Calculated properties

## cubic Sc2O3, defect pair of interstitial hydrogen and the oxygen vacancy, charge -1
r2SCAN meta-GGA results
remark: such values missed their lab check, which had only other elements
initial-state Sc 2p binding-energy shift from the perfect crystal (one atom 4.6 Å from the defect's centre): -0.37 eV
initial-state Sc 2p binding-energy shift from the perfect crystal (one atom 4.8 Å from the defect's centre): -0.38 eV